Simulation summary

DFT (r2SCAN) gives cadmium incorporated on the aluminum sublattice (site 3 of 3) in TiTaAl6 in Cmmm, #65 (biaxial ε∥ = +1.5% on (001) ≡ {110}_tet, doping level 1/24) a density of states within about 0.4 eV of the Fermi level of 0.319 states/eV per atom.
HSE06@PBE predicts that SnGe2N4(010) surface in P2_1/m, #11 (6.4-Å-thick slab) has a theoretical smallest direct gap of 1.690 eV.
SevenNet-0 (machine-learned potential) gives HfCoNiSi2(100) surface in I-4m2, #119 (7.4-Å-thick slab) a surface energy of 1.91 J/m².
hybrid DFT (HSE06) gives the (100) surface of Cd3S2Se in Imm2 (8.4 Å film) a theoretical smallest direct gap of 2.547 eV.
DFT (PBEsol) predicts that neutral yttrium on the scandium site (site 1 of 2) in Y2Sc3N5 in C2/m, #12 (30-atom supercell, referenced to the pure elements) has a formation energy of 0.60 eV.
r²SCAN+rVV10 gives a neutral zinc vacancy defect (site 1 of 2) in MgCd2Zn3O6 in C2, #5 (36-atom supercell, referenced to the pure elements) (remark: doubtful: it includes the strain energy of another functional's geometry) a formation energy of 6.22 eV.
DFT (r2SCAN) predicts that a neutral palladium vacancy defect in PtPdGeSi in Pmc2_1, #26 (simulation box of 32 atoms) has a density of states within about 0.4 eV of the Fermi level of 0.261 states/eV per atom.
WC gives a neutral N vacancy (site 3 of 4) in Ge2SiN4 in R3m (28-atom cell) a theoretical widest gap near the Fermi level of 0.923 eV and a theoretical gap between filled and empty levels of 0.000 eV.